At the HSE06 level, In on Hf's site near the interface of amorphous HfO2 on amorphous In3GaZn2O8 (2.1 Å into the amorphous HfO2 from interface 1, at a site bonded to 8 O) (remark: one site in one model; this method missed its lab check) shows an isotropic O-17 hyperfine coupling of the atom with the most spin (charge state 0) of -49.9 MHz.

According to HSE06, In replacing Hf near the interface of an amorphous HfO<sub>2</sub> layer on amorphous InGa<sub>3</sub>Zn<sub>2</sub>O<sub>8</sub> (at a depth of 2.2 Å in amorphous HfO<sub>2</sub> from interface 2, 6-fold coordinated by O) (remark: one site in one model; this method missed its lab check) has an isotropic O-17 hyperfine coupling of the atom with the most spin (charge state 0) of -48.6 MHz.

According to HSE06, interstitial O near the interface of amorphous HfO2 on amorphous InGaZnO4 (1.1 Å into the amorphous HfO2 from interface 2, bonded to 1 Hf + 1 O + 1 Zn at charge +2, bonded to 3 Hf at charge -2) (remark: one site in one model; this method missed its lab check) has an isotropic O-17 hyperfine coupling of the atom with the most spin (charge state -1) of -54.6 MHz.

At the HSE06 level, interstitial-type O defect near the boundary of non-crystalline Al<sub>2</sub>O<sub>3</sub> on non-crystalline SiO<sub>2</sub> (0.3 Å into the amorphous SiO2 from interface 2, bonded to 1 Al + 1 O + 1 Si at charge 0, bonded to 3 Al at charge -2) (remark: one site in one model; its depth differs with its charge; this method missed its lab check) shows an isotropic O-17 hyperfine coupling of the atom with the most spin (charge state -1) of -48.2 MHz.